First-principles data

When a neutral vacant C site (site 2 of 5) in C5Mo2Si2Ti (P3m1, no. 156) (vs. pure elements, 40 atoms/cell) is calculated with DFT (LDA) (remark: doubtful: it includes the strain energy of another functional's geometry), the formation enthalpy is 0.8 eV.

When a neutral vacant Ta site (site 1 of 3) in NbRu6Ta5 (C2/m, no. 12) (vs. pure elements, 24 atoms/cell) is calculated with SevenNet-l3i5 (machine-learned potential), the formation enthalpy is 1.9 eV.

We ran DFT-r2SCAN on a neutral Co vacancy (site 2 of 3) in Ru3Co3Ge2Si4 (Amm2) (36-atom cell, from the pure elements) and found that its formation enthalpy is 0.8 eV.

We ran r2SCAN+D3(BJ)-ATM on a neutral vacant In site (site 2 of 5) in ordered In0.625Al0.375P0.875As0.125 (R3m, no. 160) (vs. pure elements, 64 atoms/cell) and found that its formation enthalpy is 4.5 eV.

We ran PET-OMat-S (machine-learned potential) on neutral B in an interstitial position in FePd12Ti3 (P-6m2, no. 187) (vs. pure elements, 48 atoms/cell) and found that its formation enthalpy is 0.3 eV.

We ran DFT-HSE06 on a neutral Zr-on-Ti antisite (site 3 of 3) in ZrTiN2 (P4mm) (48-atom cell, from the pure elements) (remark: doubtful: it includes the strain energy of another functional's geometry) and found that its formation enthalpy is -0.3 eV.

When a neutral vacant Al site (next to 8 Al, 1 Mo and 3 Nb) in Al9MoNbTa (Cm, no. 8) (vs. pure elements, 36 atoms/cell) is calculated with SevenNet-0 (machine-learned potential), the formation enthalpy is 1.3 eV.

We ran r2SCAN+rVV10 on neutral Si on the Ni site (next to 5 Si and 3 V) in Ni2Si3V (R3m, no. 160) (vs. pure elements, 24 atoms/cell) and found that its formation enthalpy is 2.0 eV.

We ran BEEF-vdW on a neutral vacant Hf site in Ag4HfMg5 (P4/mmm, no. 123) (vs. pure elements, 40 atoms/cell) (remark: doubtful: it includes the strain energy of another functional's geometry) and found that its formation enthalpy is 1.8 eV.

We ran MACE-MPA-0 (machine-learned potential) on neutral Cu in an interstitial position in CdS5SeZn5 (R3, no. 146) (vs. pure elements, 24 atoms/cell) and found that its formation enthalpy is 1.6 eV.

We ran GAM on a neutral vacant Ga site (site 3 of 3) in ordered In0.125Ga0.375Al0.5Se (P3m1, no. 156) (vs. pure elements, 48 atoms/cell) (remark: doubtful: it includes the strain energy of another functional's geometry) and found that its formation enthalpy is 1.4 eV.

When a neutral vacant Mg site in FH2MgRb (P4/mmm, no. 123) (vs. pure elements, 40 atoms/cell) is calculated with AM05 (remark: doubtful: it includes the strain energy of another functional's geometry), the formation enthalpy is 5.7 eV.

When neutral Kr in an interstitial position in Ga2GeSr2 (C2/m, no. 12) (vs. pure elements, 30 atoms/cell) is calculated with r2SCAN+D3(BJ)-ATM+SOC (remark: doubtful: it includes the strain energy of another functional's geometry), the formation enthalpy is 3.3 eV.

We ran DFT-r2SCAN on a neutral As vacancy (site 1 of 2) in Ga2Al2PAs3 (Amm2) (32-atom cell, from the pure elements) and found that its formation enthalpy is 3.9 eV.

When a neutral vacant Si site (site 3 of 3) in Nb3Si4Ti3 (Amm2, no. 38) (vs. pure elements, 30 atoms/cell) is calculated with DFT-r2SCAN, the formation enthalpy is 3.5 eV.

When a neutral Sb vacancy (site 1 of 4) in In2AlPSb2 (Cm) (36-atom cell, from the pure elements) is calculated with DFT-HSE06 (remark: doubtful: it includes the strain energy of another functional's geometry), the formation enthalpy is 2.7 eV.

When a neutral Au vacancy in CaAuBi2 (P4/nmm) (32-atom cell, from the pure elements) is calculated with DFT-HSE06 (remark: doubtful: it includes the strain energy of another functional's geometry), the formation enthalpy is 0.5 eV.

We ran MS0 on neutral Ag on the Au site (site 7 of 7) in Ag3Au13 (Amm2, no. 38) (Au-rich environment, 32 atoms per supercell) (remark: doubtful: it includes the strain energy of another functional's geometry) and found that its formation enthalpy is 0.0 eV.

When a neutral vacant Hf site in Ge2HfNi3 (P63/mmc, no. 194) (vs. pure elements, 36 atoms/cell) is calculated with BEEF-vdW (remark: doubtful: it includes the strain energy of another functional's geometry), the formation enthalpy is 2.6 eV.

When a neutral Al interstitial in LaAlTa2O8 (Cm) (24-atom cell, from the pure elements) is calculated with optB86b-vdW (remark: doubtful: it includes the strain energy of another functional's geometry), the formation enthalpy is 1.0 eV.

When neutral P on the Ga site (site 1 of 5) in AlGa5NP5 (Pm, no. 6) (vs. pure elements, 24 atoms/cell) is calculated with DFT-PBEsol, the formation enthalpy is 2.3 eV.

When neutral Ag on the In site in Ag5Au4InSn2 (P3m1, no. 156) (vs. pure elements, 48 atoms/cell) is calculated with PET-OMAD-S (machine-learned potential), the formation enthalpy is -0.2 eV.

We ran optB88-vdW on a neutral vacant Ge site (next to 2 Ge and 2 Si) in Ge4Si3Sn5 (Cm, no. 8) (vs. pure elements, 36 atoms/cell) (remark: doubtful: it includes the strain energy of another functional's geometry) and found that its formation enthalpy is -0.5 eV.

When neutral Ga on the As site (site 4 of 4) in As4B5Ga3N4 (Cm, no. 8) (vs. pure elements, 32 atoms/cell) is calculated with DFT-PBEsol, the formation enthalpy is 0.0 eV.

When a neutral Mg-on-Al antisite in NaMg2AlS4 (I-42m) (64-atom cell, from the pure elements) is calculated with DFT-r2SCAN, the formation enthalpy is 2.1 eV.

When a neutral vacant Pd site in BLa2Pd6Sn (C2/m, no. 12) (vs. pure elements, 30 atoms/cell) is calculated with DFT-r2SCAN, the formation enthalpy is 1.5 eV.

We ran r2SCAN+D3(BJ) on a neutral Mo-on-W antisite (site 2 of 2) in TaW2MoS8 (Cm) (24-atom cell, from the pure elements) and found that its formation enthalpy is -0.2 eV.

We ran DFT-HSE06 on neutral Zn on the Ca site in CaHSbZn (P3m1, no. 156) (vs. pure elements, 36 atoms/cell) (remark: doubtful: it includes the strain energy of another functional's geometry) and found that its formation enthalpy is 3.4 eV.

When a neutral vacant Hf site in Au2Hf (I4/mmm, no. 139) (Hf-rich environment, 27 atoms per supercell) is calculated with DFT-PBEsol, the formation enthalpy is 1.8 eV.

We ran rVV10 on a neutral Sn interstitial in NbSnPt2S8 (C2/m) (24-atom cell, from the pure elements) and found that its formation enthalpy is 0.9 eV.

We ran DFT-r2SCAN on a neutral Ba vacancy in Ba2RuH6 (Fm-3m) (36-atom cell, from the pure elements) and found that its formation enthalpy is 6.0 eV.

When a neutral vacant Cd site (site 2 of 2) in ordered Mg0.2Cd0.4Hg0.4S (Imm2, no. 44) (vs. pure elements, 30 atoms/cell) is calculated with r2SCAN+D4 (remark: doubtful: it includes the strain energy of another functional's geometry), the formation enthalpy is 4.5 eV.